DFT results

## gas-phase reaction SiCl3(CH2CH2CH3) + Si(OH)(NH2)3 → Si(NH2)3(OSiCl2(CH2CH2CH3)) + HCl, second reactant: a molecular model of a silanol on nitride; surface modeled: silicon nitride
transition-state theory with Eckart tunneling on PBE0-D3(BJ)//ωB97X-D3(BJ) results
remark: not checked against measurements; part of the path wasn't followed, so the barrier may be higher
base-10 logarithm of the limiting high-pressure rate constant k_∞ in cm³ molecule⁻¹ s⁻¹ at 100 °C: -21.3
base-10 logarithm of the limiting high-pressure rate constant k_∞ in cm³ molecule⁻¹ s⁻¹ at 200 °C: -20.3
base-10 logarithm of the limiting high-pressure rate constant k_∞ in cm³ molecule⁻¹ s⁻¹ at 300 °C: -19.6
base-10 logarithm of the limiting high-pressure rate constant k_∞ in cm³ molecule⁻¹ s⁻¹ at 400 °C: -19.1

## the reaction Mo(CH2CHCHCH)* → Mo* + CH2CHCHCH* on Mo(110)
harmonic transition-state theory on rev-vdW-DF2 results
remark: this method missed its lab check on barriers
log₁₀ of the forward rate constant k_f (s⁻¹) at 200 °C: 5.3
log₁₀ of the forward rate constant k_f (s⁻¹) at 300 °C: 6.6
log₁₀ of the forward rate constant k_f (s⁻¹) at 400 °C: 7.5
log10 of the site-normalized backward rate constant in s⁻¹ at unit coverages, 300 °C: 6.2

## cubic yttrium sesquioxide, fluorine at the oxygen position, charge 0, spin 1/2, about C1 symmetry, nucleus: O with 4 Y at 2.21 to 2.29 Å, 4.32 Å from the atom with the most spin
PBEsol on HSE06 geometries results
remark: this charge is never the stable one
a_iso(¹⁷O): -11.9 MHz
anisotropic part b of the ¹⁷O hyperfine interaction (A∥ = a_iso + 2b): -2.93 MHz
¹⁷O quadrupole coupling constant: -0.86 MHz
Voronoi atomic spin population ρ: 0.057 electrons

## dissociation step *CCHC(O)CHC → *CCHCO + *CHC on the (0001) facet of Ru
harmonic transition-state theory on rev-vdW-DF2 results
remark: this method missed its lab check on barriers
log₁₀ of the forward rate constant k_f (s⁻¹) at 200 °C: 2.1
log₁₀ of the forward rate constant k_f (s⁻¹) at 300 °C: 4.1
log₁₀ of the forward rate constant k_f (s⁻¹) at 400 °C: 5.5
log10 of the site-normalized backward rate constant in s⁻¹ at unit coverages, 300 °C: 4.0

## α-cristobalite SiO2(101) with 4.9 single silanols per nm², F atom (bonded to Al; accepting an H bond from O; one of 2 alike) of intact adsorbed AlF3, coverage 0.61 per nm²
PBEsol ΔSCF on r2SCAN+rVV10 geometries results
remark: not checked against measurements
F 1s core-electron binding energy shift (ΔCEBE) relative to F bound to Al in an isolated AlF₃ molecule: -1.65 eV

## the reactant complex of the gas-phase ligand exchange RhF6 + SiH2Cl2 → RhHF5 + SiHCl2F, quartet
PBE0-D3(BJ)//ωB97X-D3(BJ) results
remark: not checked against measurements
ΔH_298 with respect to the isolated reactants: 10.1 kJ/mol

## AlB2-type niobium diboride (P6/mmm), crystal structure from r2SCAN
LAK + Boltzmann transport with a constant mean free path results
remark: not checked against measurements
three-axis-averaged transverse orbital Δρ/ρ(0) at Bℓ = 100 T nm (ℓ the mean free path): 1.1 %
three-axis-averaged transverse orbital Δρ/ρ(0) at Bℓ = 1000 T nm (ℓ the mean free path): 24 %
orbital contribution to the longitudinal magnetoresistance at Bλ = 100 T nm, averaged over x, y and z: 0.42 %
orbital contribution to the longitudinal magnetoresistance at Bλ = 1000 T nm, averaged over x, y and z: 13 %

## peroxide-type STH defect (q = +2) in a-InGaZnO₄ (low density, 5.53 g cm⁻³), within a few Å of a VBM O site, initial bond lengths: O–Ga 1.84 Å, O–Zn 1.87 and 1.91 Å
DFT-HSE06 results
remark: a learned potential made the glass; not checked against measurements, and a related check on crystals missed; a single hole may be bound too weakly; one site in one model
effective electron–electron correlation energy U: -0.44 eV

## Al(CH₃CH(CH₂)CH₃)3I adsorbed on the Al-terminated γ-TiAl(110) surface
rev-vdW-DF2 results
net atoms-in-molecules (AIM) charge of the adsorbate: -0.90 e
work function change upon adsorption at one adsorbate per 1.83 nm²: 0.31 eV
highest harmonic wavenumber of the adsorbate: 3006 1/cm

## EtOH adsorbed on Si(100)-(2×1), with one F on each dimer atom, molecular adsorption, coverage 0.85 nm⁻²
ωB97M-V//r2SCAN+rVV10 results
remark: not checked against measurements
adsorption energy (negative if bound): -0.66 eV

## V_O near the SiO₂/4H-SiC interface, polar (0001) and (000-1) faces, 5.3 Å into amorphous SiO₂ from interface 2 (C face, (0001̄), of 4H-SiC), site bonded to 2 Si
HISS results
remark: one site in one model; a metastable level in HSE06; the same calculation in HSE06 missed its lab check
(+2/+1) charge transition level above the VBM of 4H-SiC: 1.43 eV
(+1/0) charge transition level above the VBM of 4H-SiC: 0.28 eV

## molybdenum monophosphide (P6̄m2), free-standing (0001) nanofilm (thickness 1.11 nm), thickness 7 atomic layers, two Mo-terminated surfaces, plus an ordered top-side N adlayer, areal density 5.5 at./nm², T = 300 K, I ∥ [11̄00]
PBEsol on rescaled r2SCAN geometries results
remark: not checked against measurements
ballistic-limit G/W (chemical potential shift Δμ = -0.2 eV): 8.12 G₀/nm
ballistic-limit G/W (chemical potential shift Δμ = -0.1 eV): 8.07 G₀/nm
ballistic-limit G/W (chemical potential shift Δμ = +0.1 eV): 7.17 G₀/nm
ballistic-limit G/W (chemical potential shift Δμ = +0.2 eV): 6.39 G₀/nm

## Pt (Fm-3m), free-standing 1.8 nm thick (110) film, 13 atomic layers, 300 K, current along [1-10], by projection on atomic spheres
DFT-PBEsol results
fraction of the ballistic conductance carried by layer 7 from the top: 7.8 %

## first transition state in the aqueous cleavage of the Si-N bond of SiF3-N(SiH3)2 (a cluster model of silicon nitride) by HF with acetic acid, 3 further explicit waters, etchant at 1 mol/L, its parts already together, associative path; at this point: Si-F forms and H transfer
ωB97M-V/SMD//B3LYP-D4 results
Wiberg bond order between the central Si and the leaving N: 0.81
IAO charge on the central Si atom: 2.03 e
leaving-nitrogen IAO charge: -1.34 e
forming-bond Si–F Wiberg index: 0.13

## isolated neutral Sc–Ni atom pair, lowest of the calculated electronic states
scalar-relativistic r2SCAN results
E_HOMO at R = 0.2 Å: -4.71 eV
E_HOMO at R = 0.25 Å: -4.61 eV
E_HOMO at R = 0.3 Å: -4.81 eV
E_HOMO at R = 0.35 Å: -5.15 eV
E_HOMO at R = 0.4 Å: -5.45 eV
E_HOMO at R = 0.45 Å: -4.21 eV

## reaction SiF₃(OH)(g) + e⁻ → SiF₂(OH)⁺(g) + F⁻(g) + e⁻
CCSD(T)//ωB97X-D3(BJ) results
remark: not checked against measurements
thermodynamic threshold energy at 0 K: 11.95 eV

## regular Si-Si bond site in the near-interface region of SiO₂ on (001)-oriented Si₀.₇₅Ge₀.₂₅ pseudomorphically strained to Si, 1.6 Å into the Si0.75Ge0.25 from interface 1, total charge 0, reaction: Si-Si + HF → Si-F + H-Si
RPBE + transition-state theory with a kT/h prefactor results
remark: one path at one site in one model; not checked against measurements
order of magnitude, log10(k/s⁻¹), of the forward rate with zero-point vibrational energy correction at 125 °C: -9.8
order of magnitude, log10(k/s⁻¹), of the forward rate with zero-point vibrational energy correction at 400 °C: -0.3

## monoclinic hafnium(IV) oxide, carbon at the oxygen position, O site in a shell of 4 Hf, mean radius 2.20 Å, charge states +1 and 0 with net moments of 1 μB and 0 μB respectively, the +1 state being metastable
DD-r2SCAN results
remark: one charge is never the lowest (negative U); such values missed their lab check
PL band width W(0 K) for electron capture by the +1 state: 0.53 eV

## amorphous In-Ga-Zn oxide (In:Ga:Zn = 3:2:1), O vacancy holding one H (charge 0; as H on metal; the missing O was bonded to 1 In, 1 Ga and 1 Zn; nearest metals Ga at 1.9 Å, In at 2.0 Å, Zn at 2.3 Å, In at 2.8 Å and Ga at 3.0 Å)
LAK on r2SCAN geometries results
remark: not checked against measurements; a learned potential made the glass; it may ionize in a larger cell; this form is never the stable one in HSE06
In, Ga and H hyperfine-induced ESR width (SD of the full spectrum about its centre): 493.6 mT
square root of the second central moment of the full EPR spectrum due to In, Ga and H hyperfine interactions without the nucleus contributing most: 80.1 mT
normalized participation ratio of the spin density (~170-atom cell): 0.037

## fluorinated β-Ga2O3(010), with 11.6 F per nm², ligand transfer F* + AlCl(CH3)2 → Cl* + AlF(CH3)2, which hands Cl to a top Ga atom (originally bonded to 3 F and 2 O; already with 2 Cl in place of as many F), 1.37 nm² cell
r2SCAN+rVV10 results
remark: this method missed its lab check on barriers; a higher saddle may lie on the way; other bonds change too; the surface is metastable, as it has a lower form
barrier for the reverse step, starting from the adsorbed products: 0.31 eV

## methanol molecule adsorbed on the clean (101̄0) surface of AlN, coverage 1.08 per nm², reacted: split into CH3O (on Al) and H (on N), 1 O-H bond opened
rev-vdW-DF2//r2SCAN+rVV10 results
remark: not checked against measurements; other products may be lower
E_ads for reactive adsorption from the gas phase (negative if exothermic): -2.91 eV

## cleavage of the Si–O bond by H₃PO₄ in water for the SiF₃-OSiH₃ cluster model of SiO₂, 3 added explicit waters, c(etchant) = 1 mol/L, associative path instead of the lowest path located
ωB97M-V/C-PCM//B3LYP-D4 results
remark: this method missed its lab check; rough, as a constrained structure stands in for a saddle
activation free energy at 25 °C (largest rise from the reactants or any earlier minimum): 58.3 kJ/mol

## the reaction CH3F* → CH3* + F* on Al-terminated θ-CuAl2(001)
RPBE//rev-vdW-DF2 results
remark: not checked against measurements
ΔE_rxn (species adsorbed separately): -2.44 eV

## β-phase Si₃N₄ (0001) surface with areal densities of 6.0 NH₂/nm² and 6.0 NH/nm², band of the N-H stretch of hydrogen-bonded NH2 bonded to two Si (the lower in wavenumber of 2 such; one mode per cell) at the reacting site before the step N-MoCl4* + NH3 → N-MoCl3(NH2)* + HCl (earlier: MoCl5 binds at N-H and loses Cl as HCl; one surface proton had also moved), slab model with a cell area of 1.5 nm²
DFT-PBEsol results
remark: not checked against measurements
per-cell infrared absorption intensity for light polarized normal to the surface: 15 km/mol

## gaseous GaBr, name: gallium monobromide
ωB97X-D3(BJ) results
charge on the Ga atom from Hirshfeld population analysis (HPA): 0.28 e
charge on the Br atom from Hirshfeld population analysis (HPA): -0.28 e

## a-In–Ga–Zn–O with cation ratio In:Ga:Zn = 3:1:1, O atom (neighbours In at 2.07 Å (which has 5 O), In at 2.10 Å (5 O), In at 2.24 Å (6 O), In at 2.33 Å (6 O)), defect-free, melt-quenched sample 1, broadened by 1 eV, energy scale aligned to the experimental peak of ZnO
r2SCAN with half a core hole results
remark: not checked against measurements; a learned potential made the glass
O K-edge XANES peak height (absolute cross section, peak 1 of 3): 1.24 Mb
σ_abs at O K-edge peak 2 of 3: 0.78 Mb
O K-edge XANES intensity at the top of peak 3 of 3 (as a cross section): 0.66 Mb

## amorphous In-Ga-Zn oxide (In:Ga:Zn = 1:3:2), O atom (bonded to 1 In, 1 Ga and 2 Zn; 3.21 Å from the defect) at interstitial H (charge +1; as a hydroxyl; nearest metals Zn at 2.4 Å, In at 2.4 Å, Zn at 2.5 Å, Zn at 2.7 Å and Zn at 2.7 Å)
DFT-r2SCAN results
remark: such values missed their lab check; a learned potential made the glass
NQCC C_Q for ¹⁷O: -2.82 MHz
electric-field-gradient (EFG) asymmetry η: 0.58

## gas-phase reaction GaH2(SH) → GaH + H2S
ωB97M(2)//PBE0-D3(BJ) results
remark: not checked against measurements
ΔH‡ (298 K), one step: 245.1 kJ/mol

## second transition state of Ge-Si bond rupture in the wet etching of SiGe by aqueous OH⁻ (cluster model GeH(GeH₃)₂-SiH₃), 3 further explicit waters, etchant at 1 mol/L, direct path with no adduct; at this point: H transfer
B3LYP-D4/C-PCM results
internuclear distance of the scissile Ge–Si bond to the leaving group: 4.125 Å
magnitude of the imaginary vibrational frequency: 1218 1/cm

## isolated neutral Cs–Hg atom pair, lowest of the calculated electronic states
scalar-relativistic r2SCAN results
relative energy E_rel of the second-lowest vs. the lowest electronic configuration found at 0.4 Å: 0.13 eV
relative energy E_rel of the second-lowest vs. the lowest electronic configuration found at 0.45 Å: 0.02 eV
relative energy E_rel of the second-lowest vs. the lowest electronic configuration found at 0.6 Å: 0.08 eV
relative energy E_rel of the second-lowest vs. the lowest electronic configuration found at 0.7 Å: 0.04 eV
relative energy E_rel of the second-lowest vs. the lowest electronic configuration found at 0.8 Å: 0.10 eV
relative energy E_rel of the second-lowest vs. the lowest electronic configuration found at 0.9 Å: 0.05 eV

## Ru on free-standing pristine 1L 1H-MoS₂ under +4% biaxial strain (tensile)
r2SCAN+rVV10 results
remark: not checked against measurements; assumes that the spin changes freely
through-plane migration barrier across the sheet from the landing site: 1.17 eV
E_b for penetration through the sheet, from the most stable site: 1.27 eV

## reaction HNCO(g) + e⁻ → NCO(g) + H⁻(g), parent molecule: isocyanic acid
PBE0-D3(BJ)//ωB97X-D3(BJ) results
remark: not checked against measurements
thermodynamic threshold energy at 0 K: 4.07 eV